- Ru2 adsorbed on CH3-terminated α-cristobalite SiO2(101) (4.9 Si-CH3/nm²), lowest form found, unreacted with the surface: rev-vdW-DF2 (remark: the same calculation in r2SCAN+rVV10 missed its lab check; may include a change of the surface itself; rests on an intact structure that is metastable against reacting with the surface; a cluster changed between flat and heaped in this method; its magnetic state differs between methods; the flat form isn't level) binding energy per atom relative to isolated adatoms (positive = bound) 1.29 eV, binding energy of one atom to the rest of the adsorbed cluster, relative to an isolated adatom (positive if bound) 2.57 eV, energy per atom relative to the bulk metal 4.96 eV, average energy per atom needed to remove all atoms of the cluster from the surface to vacuum as free atoms 2.20 eV
- Ni_2/NH-TiN(111) (full NH layer on the next N sites), lowest form found, unreacted with the surface: RPBE (remark: the same calculation in r2SCAN+rVV10 missed its lab check; rests on an intact structure that is metastable against reacting with the surface; an idealized termination) binding energy per atom relative to isolated adatoms (positive = bound) -0.34 eV, binding energy of one atom to the rest of the adsorbed cluster, relative to an isolated adatom (positive if bound) -0.67 eV, energy per atom relative to the bulk metal 2.15 eV, average energy per atom needed to remove all atoms of the cluster from the surface to vacuum as free atoms 1.98 eV
- Ti_5 cluster on the bare (0001) surface of θ-TaN with Ta as the outermost layer, lowest form found, unreacted with the surface: r2SCAN+rVV10 (remark: this method missed its lab check; the program warned about an electronic state; the slab's magnetism may be an artefact; a cluster changed between flat and heaped in this method) binding energy per atom relative to isolated adatoms (positive = bound) -0.13 eV, binding energy of one atom to the rest of the adsorbed cluster, relative to an isolated adatom (positive if bound) -0.11 eV, energy per atom relative to the bulk metal -0.22 eV, average energy per atom needed to remove all atoms of the cluster from the surface to vacuum as free atoms 5.10 eV, fragmentation energy into adsorbed clusters of 3 and 2 atoms 0.16 eV
- a 6-atom Ru cluster on β-Si3N4(10-10) with 4.5 NH2 and 4.5 NH per nm², lowest form found, unreacted with the surface: PBEsol (remark: the same calculation in r2SCAN+rVV10 missed its lab check; may include a change of the surface itself; rests on an intact structure that is metastable against reacting with the surface) binding energy per atom relative to isolated adatoms (positive = bound) 2.14 eV
- In_4 cluster on 1L-WSe2, lowest form found, unreacted with the surface: HSE06+D3(BJ)//r2SCAN+rVV10 (remark: the same calculation in r2SCAN+rVV10 missed its lab check) binding energy per atom relative to isolated adatoms (positive = bound) 0.70 eV, average energy per atom needed to remove all atoms of the cluster from the surface to vacuum as free atoms 1.80 eV, fragmentation energy into adsorbed clusters of 2 and 2 atoms 1.53 eV
- In cluster with 3 atoms on Mo(110), lowest form found, unreacted with the surface: r2SCAN+rVV10 (remark: this method missed its lab check) binding energy per atom relative to isolated adatoms (positive = bound) 0.17 eV, binding energy of one atom to the rest of the adsorbed cluster, relative to an isolated adatom (positive if bound) 0.26 eV, average energy per atom needed to remove all atoms of the cluster from the surface to vacuum as free atoms 3.51 eV
- Pt_2 cluster on the bare buckled-dimer Ge(100) surface in its p(2×2) cell, lowest form found, including any reaction with the surface: r2SCAN+rVV10 (remark: this method missed its lab check; an atom lies within the surface; may include a change of the surface itself; it reacts with the surface, and a lower structure may well be missing) binding energy per atom relative to isolated adatoms (positive = bound) 0.69 eV
- Pd cluster with 5 atoms on Cu(100), lowest form found, unreacted with the surface: r2SCAN+rVV10 (remark: this method missed its lab check; a larger cell may hold a lower, longer shape; rests on an intact structure that is metastable against reacting with the surface) binding energy per atom relative to isolated adatoms (positive = bound) 0.27 eV, binding energy of one atom to the rest of the adsorbed cluster, relative to an isolated adatom (positive if bound) 0.36 eV, average energy per atom needed to remove all atoms of the cluster from the surface to vacuum as free atoms 4.25 eV, fragmentation energy into adsorbed clusters of 3 and 2 atoms 0.50 eV
- a 3-atom Ag cluster on bare NiAl(110), lowest form found, unreacted with the surface: RPBE (remark: the same calculation in r2SCAN+rVV10 missed its lab check) binding energy per atom relative to isolated adatoms (positive = bound) 0.02 eV, binding energy of one atom to the rest of the adsorbed cluster, relative to an isolated adatom (positive if bound) 0.04 eV, energy per atom relative to the bulk metal 0.03 eV, average energy per atom needed to remove all atoms of the cluster from the surface to vacuum as free atoms 1.99 eV
- In cluster with 4 atoms on Ru(0001), lowest form found, unreacted with the surface: r2SCAN+rVV10 (remark: this method missed its lab check; a larger cell may hold a lower, longer shape; the program warned about an electronic state) binding energy per atom relative to isolated adatoms (positive = bound) 0.11 eV, binding energy of one atom to the rest of the adsorbed cluster, relative to an isolated adatom (positive if bound) 0.11 eV, average energy per atom needed to remove all atoms of the cluster from the surface to vacuum as free atoms 3.63 eV, fragmentation energy into adsorbed clusters of 2 and 2 atoms 0.32 eV
- Cu_6 cluster on Si(100)-(2×1) with H on both dimer atoms, one apiece, lowest form found, unreacted with the surface: PBEsol (remark: the same calculation in r2SCAN+rVV10 missed its lab check; an atom lies within the surface; includes the cost of raising sunken adatoms to the surface; rests on an intact structure that is metastable against reacting with the surface; the flat form isn't level) binding energy per atom relative to isolated adatoms (positive = bound) 0.49 eV, binding energy of one atom to the rest of the adsorbed cluster, relative to an isolated adatom (positive if bound) 0.87 eV
- Re cluster with 6 atoms on W(110), lowest form found, unreacted with the surface: r2SCAN+rVV10 (remark: this method missed its lab check) binding energy per atom relative to isolated adatoms (positive = bound) 0.25 eV, energy per atom relative to the bulk metal 0.75 eV, average energy per atom needed to remove all atoms of the cluster from the surface to vacuum as free atoms 7.21 eV, fragmentation energy into adsorbed clusters of 4 and 2 atoms 1.08 eV, fragmentation energy into adsorbed clusters of 3 and 3 atoms 1.19 eV
- Pt_6 cluster on 1L-MoS2, lowest form found, unreacted with the surface: PBEsol (remark: the same calculation in r2SCAN+rVV10 missed its lab check) binding energy per atom relative to isolated adatoms (positive = bound) 0.89 eV, binding energy of one atom to the rest of the adsorbed cluster, relative to an isolated adatom (positive if bound) 1.43 eV, energy per atom relative to the bulk metal 1.92 eV, fragmentation energy into adsorbed clusters of 4 and 2 atoms 2.18 eV, fragmentation energy into adsorbed clusters of 3 and 3 atoms 3.04 eV
- Ru cluster with 2 atoms on Ag(111), lowest form found, unreacted with the surface: r2SCAN+rVV10 (remark: this method missed its lab check) binding energy per atom relative to isolated adatoms (positive = bound) 0.86 eV, binding energy of one atom to the rest of the adsorbed cluster, relative to an isolated adatom (positive if bound) 1.73 eV, energy per atom relative to the bulk metal 3.13 eV, average energy per atom needed to remove all atoms of the cluster from the surface to vacuum as free atoms 3.54 eV
- Ru_6 cluster on the bare CoSi2(111) surface, Si-Co-Si trilayer termination, lowest form found, unreacted with the surface: r2SCAN+rVV10 (remark: this method missed its lab check; the flat form isn't level) binding energy per atom relative to isolated adatoms (positive = bound) -0.67 eV, binding energy of one atom to the rest of the adsorbed cluster, relative to an isolated adatom (positive if bound) -0.75 eV, energy per atom relative to the bulk metal 0.40 eV, average energy per atom needed to remove all atoms of the cluster from the surface to vacuum as free atoms 6.27 eV
- cluster of 4 Pd atoms on the clean W termination of WC(0001), lowest form found, unreacted with the surface: RPBE (remark: the same calculation in r2SCAN+rVV10 missed its lab check; a larger cell may hold a lower, longer shape) binding energy per atom relative to isolated adatoms (positive = bound) 0.02 eV, binding energy of one atom to the rest of the adsorbed cluster, relative to an isolated adatom (positive if bound) 0.05 eV, average energy per atom needed to remove all atoms of the cluster from the surface to vacuum as free atoms 3.81 eV, fragmentation energy into adsorbed clusters of 2 and 2 atoms 0.09 eV
- a 5-atom Co cluster on Ti(0001), lowest form found, unreacted with the surface: PBEsol (remark: the same calculation in r2SCAN+rVV10 missed its lab check; includes a change of the slab's own moment; a larger cell may hold a lower, longer shape; the program warned about an electronic state; the slab's magnetism may be an artefact; its magnetic state differs between methods) binding energy per atom relative to isolated adatoms (positive = bound) 0.06 eV, binding energy of one atom to the rest of the adsorbed cluster, relative to an isolated adatom (positive if bound) 0.08 eV
- RuO2(110)-supported Mo_2 cluster (bare support), lowest form found, unreacted with the surface: RPBE (remark: the same calculation in r2SCAN+rVV10 missed its lab check; a much lower form may have been missed; rests on an intact structure that is metastable against reacting with the surface; the slab's magnetism may be an artefact; a cluster changed between flat and heaped in this method) binding energy per atom relative to isolated adatoms (positive = bound) 0.44 eV, binding energy of one atom to the rest of the adsorbed cluster, relative to an isolated adatom (positive if bound) 0.89 eV, energy per atom relative to the bulk metal 1.46 eV, average energy per atom needed to remove all atoms of the cluster from the surface to vacuum as free atoms 4.20 eV
- RuAl(110)-supported Ru_3 cluster (bare support), lowest form found, unreacted with the surface: PBEsol (remark: the same calculation in r2SCAN+rVV10 missed its lab check) binding energy per atom relative to isolated adatoms (positive = bound) 0.26 eV, binding energy of one atom to the rest of the adsorbed cluster, relative to an isolated adatom (positive if bound) 0.45 eV, energy per atom relative to the bulk metal 1.39 eV, average energy per atom needed to remove all atoms of the cluster from the surface to vacuum as free atoms 6.38 eV
- a 6-atom Ni cluster on monolayer h-BN, lowest form found, unreacted with the surface: HSE06+D3(BJ)//r2SCAN+rVV10 (remark: the same calculation in r2SCAN+rVV10 missed its lab check) binding energy per atom relative to isolated adatoms (positive = bound) 1.72 eV, average energy per atom needed to remove all atoms of the cluster from the surface to vacuum as free atoms 1.95 eV, fragmentation energy into adsorbed clusters of 4 and 2 atoms 2.90 eV
- AlN(10-10)-supported Mn_6 cluster (bare support), lowest form found, unreacted with the surface: HSE06+D3(BJ)//r2SCAN+rVV10 (remark: the same calculation in r2SCAN+rVV10 missed its lab check; a larger cell may hold a lower, longer shape; the program warned about an electronic state) binding energy per atom relative to isolated adatoms (positive = bound) 0.36 eV, average energy per atom needed to remove all atoms of the cluster from the surface to vacuum as free atoms 2.44 eV, fragmentation energy into adsorbed clusters of 4 and 2 atoms 0.73 eV
- 2-atom Au cluster on the hydroxylated α-Al2O3(0001) surface (bridging OH density 15.3 nm⁻²), lowest form found, unreacted with the surface: r2SCAN+rVV10 (remark: this method missed its lab check) binding energy per atom relative to isolated adatoms (positive = bound) 1.07 eV, binding energy of one atom to the rest of the adsorbed cluster, relative to an isolated adatom (positive if bound) 2.14 eV, energy per atom relative to the bulk metal 1.73 eV, average energy per atom needed to remove all atoms of the cluster from the surface to vacuum as free atoms 2.09 eV
- MgO(100)-supported Ta_6 cluster (bare support), lowest form found, unreacted with the surface: HSE06+D3(BJ)//r2SCAN+rVV10 (remark: the same calculation in r2SCAN+rVV10 missed its lab check) binding energy per atom relative to isolated adatoms (positive = bound) 3.29 eV, average energy per atom needed to remove all atoms of the cluster from the surface to vacuum as free atoms 5.41 eV, fragmentation energy into adsorbed clusters of 4 and 2 atoms 4.86 eV
- a 2-atom Ta cluster on 4H-SiC(0001), with one H on each top Si atom, lowest form found, including any reaction with the surface: HSE06+D3(BJ)//r2SCAN+rVV10 (remark: the same calculation in r2SCAN+rVV10 missed its lab check; it reacts with the surface, and a lower structure may well be missing) binding energy per atom relative to isolated adatoms (positive = bound) 1.06 eV, average energy per atom needed to remove all atoms of the cluster from the surface to vacuum as free atoms 5.00 eV
- ruthenium cluster (n = 2) on a bare monoclinic-phase HfO2(-111) substrate, lowest form found, unreacted with the surface: HSE06+D3(BJ)//r2SCAN+rVV10 (remark: the same calculation in r2SCAN+rVV10 missed its lab check; rests on an intact structure that is metastable against reacting with the surface; the program warned about an electronic state) binding energy per atom relative to isolated adatoms (positive = bound) 0.72 eV, binding energy of one atom to the rest of the adsorbed cluster, relative to an isolated adatom (positive if bound) 1.44 eV
- a 3-atom Au cluster on monolayer 1T-HfS2, lowest form found, unreacted with the surface: rev-vdW-DF2 (remark: the same calculation in r2SCAN+rVV10 missed its lab check; rests on an intact structure that is metastable against reacting with the surface) binding energy per atom relative to isolated adatoms (positive = bound) 0.90 eV, binding energy of one atom to the rest of the adsorbed cluster, relative to an isolated adatom (positive if bound) 1.35 eV
- Cu_5 cluster on the clean α-MoO3(010) surface, lowest form found, unreacted with the surface: rev-vdW-DF2 (remark: the same calculation in r2SCAN+rVV10 missed its lab check; may include a change of the surface itself) binding energy per atom relative to isolated adatoms (positive = bound) -0.08 eV, binding energy of one atom to the rest of the adsorbed cluster, relative to an isolated adatom (positive if bound) -0.70 eV, energy per atom relative to the bulk metal 0.97 eV, average energy per atom needed to remove all atoms of the cluster from the surface to vacuum as free atoms 2.63 eV, fragmentation energy into adsorbed clusters of 3 and 2 atoms -0.24 eV
- a 3-atom Rh cluster on monolayer 1T-PtSe2, lowest form found, unreacted with the surface: rev-vdW-DF2 (remark: the same calculation in r2SCAN+rVV10 missed its lab check; rests on an intact structure that is metastable against reacting with the surface; the flat form isn't level) binding energy per atom relative to isolated adatoms (positive = bound) 0.43 eV, energy per atom relative to the bulk metal 2.30 eV, average energy per atom needed to remove all atoms of the cluster from the surface to vacuum as free atoms 3.81 eV